Computed values

tetragonal P42/nmc HfO₂ with N occupying 3.12% of anion sites and compensating V_O on 1.56% of O sites, pseudomorphic to the polar phase's (111) plane biaxially strained by +2%, adopting its own minimum-energy orientation, Hf₃₂O₆₁N₂ cell; GGA-PBEsol (remark: not checked against measurements; the tetragonal cell is distorted, and is tetragonal only on average); short lattice constant of the pseudocubic cell: 5.067 Å; b_pc (a_pc ≤ b_pc ≤ c_pc): 5.101 Å; long-axis lattice parameter of the pseudocubic cell: 5.175 Å
dissociation of adsorbed CH₃C(O)CHCCH₂ into adsorbed CH₃CCHCCH₂ and O on the Al/Sc-terminated Al₃Sc(111) surface; harmonic transition-state theory on optB88-vdW//rev-vdW-DF2 (remark: the same calculation in rev-vdW-DF2 missed its lab check on barriers); log₁₀ of the forward rate constant k_f (s⁻¹) at 200 °C: 6.2; log₁₀ of the forward rate constant k_f (s⁻¹) at 300 °C: 7.3; log₁₀ of the forward rate constant k_f (s⁻¹) at 400 °C: 8.0; base-10 logarithm of the per-site reverse rate constant in s⁻¹ at 300 °C and unit coverages: -5.8; log10 of the reaction probability per gas-surface collision at 300 °C: 0.0
the reaction Ni(tmeda)Cl2* + AlH2* → Ni(tmeda)Cl* + AlH2Cl* on Al/Ni-terminated NiAl(110), tmeda: tetramethylethylenediamine; RPBE//rev-vdW-DF2 (remark: this method puts whole depositions too far uphill); reaction energy E_rxn, non-interacting separate adsorbates: -1.24 eV
*NHN → *NH + *N over Ir(211); optB88-vdW//rev-vdW-DF2 (remark: not checked against measurements); reaction energy E_rxn, non-interacting separate adsorbates: -1.10 eV
CH₂NC(a) → CH₂(a) + CN(a), RhAl(110), Al/Rh termination; rev-vdW-DF2; d(N–C) at the transition state for the bond being cleaved: 2.15 Å; rigid-slab imaginary frequency at the first-order saddle point, given as a positive number: 265 cm⁻¹; net atomic Bader charges summed over the adsorbate in the transition state: -0.68 e; E_ZPE(TS) − E_ZPE(IS): -0.07 eV
the gas-phase ligand exchange MoI4 + SiH2Cl2 → MoClI3 + SiH2ClI; transition-state theory with Eckart tunneling on PW6B95-D3(BJ)//ωB97X-D3(BJ) (remark: not checked against measurements); decadic logarithm of the reaction rate constant in cm³ per molecule per second at 100 °C in the high-pressure limit: -25.4; decadic logarithm of the reaction rate constant in cm³ per molecule per second at 200 °C in the high-pressure limit: -23.1; decadic logarithm of the reaction rate constant in cm³ per molecule per second at 300 °C in the high-pressure limit: -21.6; decadic logarithm of the reaction rate constant in cm³ per molecule per second at 400 °C in the high-pressure limit: -20.5
non-crystalline InGaZnO₄ formed by cooling at 270 kelvin per picosecond, In atom (bonded to 5 O at 2.02 to 2.32 Å), quenched sample no. 6, free of defects; HSE06 on r2SCAN geometries (remark: such values missed their lab check, which had only other elements; a learned potential made the glass); ¹¹⁵In quadrupolar coupling constant C_Q: 227 MHz
metathesis reaction Ta(CH₃)₃Cl₂ + SiH₂Cl₂ → Ta(CH₃)₂Cl₃ + SiH₂ClCH₃ in the gas phase; PBE0-D3(BJ)//ωB97X-D3(BJ) (remark: not checked against measurements); enthalpy of activation at 298 K (singlet pathway, from separated reactants): 130.4 kJ mol⁻¹
Au on Ta's site in amorphous Ta36Si14N50, mean over sites; PBEsol on r2SCAN geometries (remark: not checked against measurements; a learned potential made the glass; the glass settled further at some sites; only 1 site gave a value); E_sub with μ_Au and μ_Ta set to the bulk elements: 2.82 eV
Si(110) covered by a monolayer of hydrogen (one atom bound to each uppermost Si), reaction SnCl4 → SnCl3* + Cl* (opening one of the surface's Si-Si bonds), simulation cell cross-section 1.25 nm²; HSE06-D3(BJ)//r2SCAN+rVV10 (remark: not checked against measurements); reaction energy to the adsorbed products, relative to the separated reactants: 0.16 eV
clean TiN (100) facet, reaction [C5H7O2]* + Mo(MeCp)(CO)2(NO) → [C5H7O2]Mo(MeCp)(CO)(NO)* + CO (Mo(MeCp)(CO)2(NO) = dicarbonyl(methylcyclopentadienyl)(nitrosyl)molybdenum) at a full inhibitor layer of acetylacetone (enol) (bound by Hacac → C5H7O2* + ½ H2; 3.4 per nm²), less one molecule per cell,, simulation cell cross-section 1.78 nm²; optB88-vdW//r2SCAN+rVV10 (remark: not checked against measurements; other bonds change too); reaction energy to the adsorbed products, relative to the separated reactants: 0.85 eV; energy of the separated products relative to the separated reactants: 1.03 eV
interstitial S inside the layer in free-standing monolayer MoS2 (2H) under 2% biaxial tension; dielectric-dependent range-separated hybrid r2SCAN (remark: the same atoms are lower as another defect; a charge is only barely stable; such values missed their lab check); (+2/+1) charge transition level above the VBM: 0.05 eV; (+2/+1) charge transition level below the CBM: 2.19 eV; position of the +2/+1 defect transition level relative to E_vac: -6.46 eV
Os (space group P63/mmc), H trapped at a vacancy, H next to 3 Os; r²SCAN (remark: rough, from a coarse k-mesh); relaxation volume: -2.5 Å3
a regular Si-Si bond near the interface of SiO2 on Si0.5Ge0.5(001) strained to Si, 1.6 Å into the Si0.5Ge0.5 from interface 1, total charge 0, reaction: Si-Si + H2 → Si-H + H-Si; HSE06 + transition-state theory with a kT/h prefactor (remark: one path at one site in one model; not checked against measurements); log10(k_reverse [s⁻¹]) at 125 °C, incl. ZPE: -6.5; log10(k_reverse [s⁻¹]) at 400 °C, incl. ZPE: 1.7
cubic BAs (space group F-43m), vacancy of B, in its lowest form at each charge; HSE (remark: the spin is unsure; not checked against measurements); one third of the trace of the isotropic elastic dipole tensor, Tr(P)/3, in the 0 charge state (positive if the defect expands the lattice): -0.4 eV
oxygen vacancy (V_O) in amorphous indium gallium zinc oxide with In:Ga:Zn = 1:3:2, N = 168 atoms, sample 1; HSE06 + transition-state theory with r2SCAN prefactors (remark: a learned potential made the glass; not checked against measurements; corrected for the glass's own relaxation); effective activation energy of defect diffusion, charge state +2, 100 to 400 °C: 1.62 eV; log D_0 (base 10, D_0 in cm²/s) from the Arrhenius relation D = D_0 exp(-E_a/kT), q = +2, 100 to 400 °C: -1.6
monoclinic HfO₂ (space group P2₁/c), vacancy–carbon complex (V_O–C_O), 0 charge state, on two oxygen sites, the first with 3 hafnium neighbors at 2.04–2.14 Å, the second with 4 at 2.14–2.25 Å; r²SCAN (remark: such values missed their lab check); initial-state O 1s core-level binding-energy shift relative to the perfect crystal (single atom 2.7 Å from the defect center, lower value of the 2 inequivalent sites at that distance): -0.25 eV; O 1s BE(defective) − BE(pristine), initial state only, single atom, higher-valued of 2 kinds of site at 2.7 Å from the defect centre: -0.07 eV; initial-state chemical shift of the oxygen 1s binding energy, referenced to the perfect host, for the atom with the 3rd highest value among 3 distinct kinds located 2.9 Å from the centre of the defect: -0.19 eV; initial-state ΔE_B(O 1s) w.r.t. perfect crystal (one atom at r = 2.9 Å from defect center, 2nd highest value of 3 site types at this r): 0.17 eV; oxygen 1s initial-state core-level shift (CLS) in binding energy with respect to the pristine crystal, for the one atom with the highest value among 3 inequivalent types 2.9 Å from the center of the defect: 0.25 eV; initial-state O 1s core-level binding-energy shift relative to the perfect crystal (single atom 3.0 Å from the defect center, lower value of the 2 inequivalent sites at that distance): -0.12 eV
ion-pair production in the gas phase (e + GeCl₂(OH)₂ → GeCl₂(OH)⁺ + OH⁻ + e); r2SCAN-D4//ωB97X-D3(BJ) (remark: not checked against measurements); 0 K thermochemical limit for the reaction: 10.79 eV
gas-phase reaction WOF4(CO) → WOF4 + CO; PBE0-D3(BJ) (remark: this method missed its lab check); BDE at 298 K: 30.2 kJ mol⁻¹; entropy of reaction, ΔS_rxn (T = 298 K, P = 1 bar): 135 J/(mol K)
ligand-loss step on Al/Ir-terminated IrAl(110) (Ir(CH₃C(O)CHC(CH₂)O)(CO)₂* → Ir(CO)₂* + CH₃C(O)CHC(CH₂)O*); RPBE//rev-vdW-DF2 (remark: this method puts whole depositions too far uphill); reaction energy E_rxn, non-interacting separate adsorbates: -0.63 eV
amorphous SiOCN containing 11 atomic percent hydrogen (modeled as Si₄₀O₄₀N₁₈C₁₀H₁₄), reaction Si-N + HF → Si-F + H-N of one molecule with one Si-N bond, one bond of length 1.75 Å, chosen for low product energy, between the attacked Si (bound to 2 O and 2 N) and the departing N (bound to 3 Si, at 125° and 126° to the bond); PBE0-D3(BJ) on r2SCAN+rVV10 geometries (remark: the glass is a bond-switching model); calculated Γ-point band gap of the cell before the molecule is introduced: 6.04 eV; calculated Γ-point band gap of the supercell in the pre-reaction complex: 6.04 eV; calculated supercell bandgap at the Γ point in the transition state: 6.09 eV; calculated supercell band gap at Γ in the product state: 5.95 eV
the second intermediate in the aqueous cleavage of the Si-Si bond of SiH-Si under the dimer of a nine-atom cage cut from Si(100) and capped with H (a cluster model of silicon) by OH⁻, 3 further explicit waters, etchant at 1 mol/L, associative path; at this point: with the bond broken and a new group on the center; B3LYP-D4/C-PCM; Si-Si bond distance (bond to the leaving group): 3.994 Å; Si–O distance to the incoming group: 1.677 Å; angle of the new bond relative to the bond to the leaving group: 51 deg
reaction Ru(CH3)(Cp)* → Ru(CH3)* + (Cp)* on Ru(0001); harmonic transition-state theory on r2SCAN+rVV10//rev-vdW-DF2 (remark: the same calculation in rev-vdW-DF2 missed its lab check on barriers; DFT didn't follow the whole path); log₁₀ of the forward rate constant k_f (s⁻¹) at 200 °C: 7.6; log₁₀ of the forward rate constant k_f (s⁻¹) at 300 °C: 8.6; log₁₀ of the forward rate constant k_f (s⁻¹) at 400 °C: 9.3; base-10 logarithm of the per-site reverse rate constant in s⁻¹ at 300 °C and unit coverages: 4.1
single Ta adatom at an A step (with a square microfacet) of Co(0001); RPBE (remark: the same calculation in r2SCAN+rVV10 missed its lab check on metal adatoms); adatom binding energy at the foot of the step, relative to the free atom (negative if bound): -6.847 eV